Calculated properties

With PBEsol, we obtain for neutral interstitial Cd in Cd3Se2Te (I-4m2) (relative to the pure elements, supercell of 30 atoms) an E_form of 1.9 eV.

With HISS, we obtain for the (11-20) surface of CoOsF6 (R-3) (7.8 Å film) an E_vac − E_CBM of 5.7 eV.

With LDA, we obtain for Zr2Co3Al (P63/mmc) a computed Eg of 0.0 eV.

With PBEsol, we obtain for Li2Ga2SeS3 (C2) an average electron effective mass of 0.30 m₀.

With r2SCAN, we obtain for the (11-20) surface of InB2P2As (P3m1) (7.0 Å film) a surface energy of 0.4 J m⁻².

With PBEsol, we obtain for the (11-20) surface plane of TaSnSe2 (P63/mmc) (t_film = 6.8 Å) an E_vac − EF of 4.3 eV.

With PBEsol, we obtain for In4GaAlSb6 (Pmm2) (remark: doubtful) a mean density of states in a window of roughly ±0.4 eV centred on EF of 0.435 states/eV per atom.

With DD-RSH-CAM, we obtain for a neutral vacant Sr site in SrB2PbO6 (R-3) (40-atom simulation cell) a computed largest eigenvalue gap in the neighborhood of the Fermi level of 3.014 eV, a computed highest occupied to lowest unoccupied eigenvalue gap of 0.483 eV, a total magnetization of the cell of 2 Bohr magnetons and a maximum local spin moment of 0.217 Bohr magnetons.

Calculations on an ultrathin sheet of Hf3TiTe8 (R-3m) (1L) with rVV10 yield an E_vac − EF of 5.0 eV.

Calculations on a neutral vacant Ge site (site 2 of 2) in 4H-GeC (P63mc) (32-atom simulation cell) with AM05 (remark: doubtful) yield a total magnetization of the cell of 0.439 Bohr magnetons and a maximum local spin moment of 0.218 Bohr magnetons.

Calculations on neutral interstitial Hg in Hg8STe7 (Fmm2) (32-atom simulation cell) with PBEsol yield a computed highest occupied to lowest unoccupied eigenvalue gap of 0.000 eV.

With r2SCAN, we obtain for a neutral vacant Sb site (8-fold site) in Hf2SnSb3 (P-4m2) (24-atom simulation cell) a mean radial displacement of the defect's first coordination shell (positive outward) of -0.131 Å and a largest host-atom relaxation distance of 0.347 Å.

Calculations on the (010) surface plane of Ba6O5F (C2/m) (t_film = 11.6 Å) with r2SCAN yield a mean density of states in a window of roughly ±0.2 eV centred on EF of 0.290 states/eV per atom.

Calculations on MgYAuCu (F-43m) with PBEsol yield an atomic volume of 19 Å^3/atom.

With N12, we obtain for CsRu2As2 (I4/mmm) a mean density of states in a window of roughly ±0.4 eV centred on EF of 0.773 states/eV per atom.

Calculations on the (001) surface plane of Bi2SO6 (C2/c) (t_film = 15.6 Å) with r2SCAN yield an ionization potential (IP) of 6.0 eV.

With r2SCAN, we obtain for CdZn3O4 (Pmn21) a cell parameter a of 6.656 Å, a b of 5.757 Å and a unit-cell edge length c of 5.339 Å.

With PET-OMat-S (machine-learned potential), we obtain for LaRh2Si2N (I4/mmm) an elastic tensor component C44 of 70.48 GPa, a Poisson's ratio from the Hill-averaged bulk and shear moduli of 0.304, a longitudinal acoustic velocity (polycrystalline average) of 5.959 km/s, a transverse sound velocity vt of the polycrystalline aggregate of 3.162 km/s and a Debye temperature from elastic constants of 416.7 K.

With PBEsol, we obtain for ZrPtIn2 (P4/mmm) a mean density of states in a window of roughly ±0.4 eV centred on EF of 0.458 states/eV per atom.

With PBEsol, we obtain for a (100) thin film of Rb2NaMnF6 (about 12 Å thick, with chlorine in place of the outermost fluorine) a maximum local spin moment of 3.411 Bohr magnetons.

Calculations on a (101) thin film of BaPt4Al4 (thickness: approx. 8 Å, indexing: ordered cell, substitution: Ga for outermost Al) with BEEF-vdW yield a mean density of states in a window of roughly ±0.2 eV centred on EF of 0.422 states/eV per atom.

Calculations on Al substituting for Pt (next to 3 Pt and 3 Te) in mitrofanovite Pt3Te4 (R-3m) (1 in 12) with r2SCAN yield a mean density of states in a window of roughly ±0.4 eV centred on EF of 0.354 states/eV per atom.

With r2SCAN+rVV10, we obtain for an ultrathin sheet of Ge3Te4 (R-3m) (1L) (remark: doubtful) a mean density of states in a window of roughly ±0.2 eV centred on EF of 0.552 states/eV per atom.

With HSE06, we obtain for V2WMo2 (R-3m) a mean density of states in a window of roughly ±0.2 eV centred on EF of 0.457 states/eV per atom.

Calculations on Sn3PbSSeTe2 (I4mm) with PET-OMat-S (machine-learned potential) yield a formation energy of -0.4 eV atom⁻¹.

With PBEsol, we obtain for a neutral La antisite on the Sn site in La5AgSn2 (I4/mmm) (relative to the pure elements, supercell of 32 atoms) an E_form of 2.5 eV.

Calculations on the (11-20) surface plane of NaSe (P63/mmc) (t_film = 7.0 Å) with GW (G0W0@r2SCAN) yield a computed min. direct gap of 3.083 eV.

Calculations on HfRh6SiP3 (P-6) with HSE06 yield a mean density of states in a window of roughly ±0.4 eV centred on EF of 0.307 states/eV per atom, an elastic tensor component C11 of 360.8 GPa, an elastic tensor component C12 of 144.9 GPa, an elastic tensor component C13 of 172.0 GPa, an elastic tensor component C33 of 254.1 GPa and an elastic tensor component C44 of -12.86 GPa.

Measurements on C (diamond, Fd-3m) find a band gap of 5.45 eV (undoped). With HSE06, we obtain for the (111) surface plane of cubic diamond (C) (8.2-Å-thick slab passivated with hydrogen) a computed Eg of 3.6 eV.

Calculations on Au2SnSb (R-3m) with r2SCAN yield a cell parameter a of 4.081 Å, a unit-cell edge length c of 19.20 Å, a ρ of 11.41 g/cm³, an average nearest-neighbor distance of 2.848 Å and a shortest interatomic distance d_min of 2.847 Å.

Calculations on the (110) surface plane of FeZn (P4/mmm) (t_film = 7.1 Å) with r2SCAN+rVV10 (remark: doubtful: it includes the strain energy of another functional's geometry) yield a surface energy of 2.1 J m⁻².

Calculations on Ni at the Pt position (10-fold site) in Pt8Al21 (I41/a) (sublattice concentration 1/16) with r2SCAN yield a mean density of states in a window of roughly ±0.4 eV centred on EF of 0.196 states/eV per atom.